(101) surface of α-cristobalite SiO2 with 4.9 Q³ silanols/nm², band of the O-H stretch of weakly hydrogen-bonded OH bonded to Si (the lower in wavenumber of 2 such; 4 modes per cell) at the reacting site after the step O-MoOCl3* + NH3 → O-MoOCl2(NH2)* + HCl (earlier: MoOCl4 binds at O-H and loses Cl as HCl), 1.6 nm² surface cell by rev-vdW-DF2 (remark: the product may have lower forms) → avg. bond length (stretching bonds) 0.980 angstrom
bare Ir(111), band of the C-H stretch of CH3 bonded to N (mixed with the antisymmetric C-H stretch of CH3 bonded to N; the higher in wavenumber of 2 such; 3 modes per cell) at the reacting site after the step Ti(NMe2)4 → Ti(NMe2)3* + NMe2*, 1.0 nm² cell by DFT-PBEsol (remark: the product may have lower forms) → avg. bond length (stretching bonds) 1.110 angstrom
Rh(111) with no preadsorbed species, band of the antisymmetric C-H stretch of CH3 bonded to two Rh (one mode per cell) at the reacting site after the step OMe* → O* + CH3* (earlier: OMe is adsorbed alone), 1.0 nm² surface cell by r2SCAN+rVV10 (remark: the product may have lower forms) → avg. bond length (stretching bonds) 1.095 angstrom, Cartesian force constant of the bonded pair projected onto the bond axis 29.9 eV/Å²
hydroxyl-covered (0001) face of alpha-Al2O3 with 15.3 bridged OH groups/nm², band of the O-H stretch of OH bonded to two Al (the higher in wavenumber of 2 such; 3 modes per cell) at the reacting site before the step Ru(dmbd)(CO)3 → Ru(dmbd)(CO)2* + CO (dmbd = 2,3-dimethylbutadiene), 1.4 nm² surface cell by DFT-PBEsol → avg. bond length (stretching bonds) 0.968 angstrom
a-InGaZnO4 (6.9 OH/nm²), band of the O-H stretch of weakly hydrogen-bonded OH bonded to two Zn (one mode per cell) at the reacting site after the step O-H* + O-AlCl2* → (O)2AlCl* + HCl (earlier: AlCl3 monomer binds at O-H and loses Cl as HCl), 1.2 nm² surface cell by r2SCAN+rVV10 (remark: one small patch, and a learned potential made the glass; other bonds also changed, which the equation doesn't show; the product may have lower forms) → avg. bond length (stretching bonds) 0.971 angstrom, Cartesian force constant of the bonded pair projected onto the bond axis 45.3 eV/Å², H-bond length d(H···Cl) 2.31 angstrom
Si0.5Ge0.5(100)-(2×1), with one H on each dimer atom, band of the symmetric Hf-N stretch of N bonded to two C and Hf (mixed with the rock of CH3 bonded to N; symmetric N-C stretch of CH3 bonded to N; one mode per cell) at the reacting site after the step Si-H* + Hf(NMe2)4 → Si-Hf(NMe2)3* + HNMe2, 1.2 nm² cell by rev-vdW-DF2 (remark: one random arrangement of the alloy; the product may have lower forms) → avg. bond length (stretching bonds) 2.020 angstrom
clean Si(001)-2×1, band of the antisymmetric Si-H stretch of SiH2 bonded to Cl and Ge (one mode per cell) at the reacting site after the step SiH3Cl(g) → SiH2Cl* + H* (at neighbouring atoms of two dimers in one row (bare Si and bare Ge)), 2.4 nm² cell by DFT-PBEsol (remark: the product may have lower forms) → avg. bond length (stretching bonds) 1.497 angstrom
β-Si3N4(10-10) with 4.5 NH2/nm² and 4.5 NH/nm², band of the antisymmetric C-H stretch of CH3 bonded to N (the 3rd highest in wavenumber of 3 such; one mode per cell) at the reacting site after the step N-H* + Hf(NMe2)4 → N-Hf(NMe2)3* + HNMe2, 1.3 nm² surface cell by r2SCAN+rVV10 (remark: the product may have lower forms) → avg. bond length (stretching bonds) 1.108 angstrom, Cartesian force constant of the bonded pair projected onto the bond axis 25.4 eV/Å²
hydroxylated m-HfO2(001) with 7.6 bridging OH/nm², band of the O-H stretch of OH bonded to two Hf and Mo (one mode per cell) at the reacting site after the step O-H* + MoO2Cl2 → O-MoO2Cl* + HCl, 1.1 nm² surface cell by rev-vdW-DF2 (remark: the product may have lower forms) → avg. bond length (stretching bonds) 0.977 angstrom
zinc-blende ZnS(110) with 1 ML of H2S (one per surface Zn), one-third dissociated into SH and H, band of the S-H stretch of weakly hydrogen-bonded SH2 bonded to Zn (one mode per cell) at the reacting site after the step S-H* + HfCl4 → S-HfCl3* + HCl, 1.2 nm² surface cell by DFT-PBEsol (remark: the product may have lower forms) → avg. bond length (stretching bonds) 1.395 angstrom
Mo(110) with no preadsorbed species, band of the C-H stretch of CH3 bonded to three Mo (the 2nd highest in wavenumber of 3 such; one mode per cell) at the reacting site after the step InMe3 → InMe2* + Me*, 1.1 nm² surface cell by r2SCAN+rVV10 (remark: the product may have lower forms) → avg. bond length (stretching bonds) 1.120 angstrom, Cartesian force constant of the bonded pair projected onto the bond axis 23.8 eV/Å²
(2×2)-O/Ru(0001), 0.25 ML in hcp hollow sites, band of the C-H stretch of CH bonded to two C and Pt (the lower in wavenumber of 2 such; one mode per cell) at the reacting site after the step Pt(MeCp)Me3 → Pt(MeCp)Me2* + Me*, 1.0 nm² surface cell by r2SCAN+rVV10 (remark: the product may have lower forms) → avg. bond length (stretching bonds) 1.095 angstrom, Cartesian force constant of the bonded pair projected onto the bond axis 29.2 eV/Å²
AlN(10-10) with OH and H coadsorbed one per site on all first-layer Al and N atoms respectively, band of the symmetric N-C stretch of CH3 bonded to N (mixed with the rock of CH3 bonded to N; 3 modes per cell) at the reacting site after the step O-H* + Hf(NMe2)4 → O-Hf(NMe2)3* + HNMe2, 0.9 nm² surface cell by DFT-PBEsol (remark: the product may have lower forms) → avg. bond length (stretching bonds) 1.443 angstrom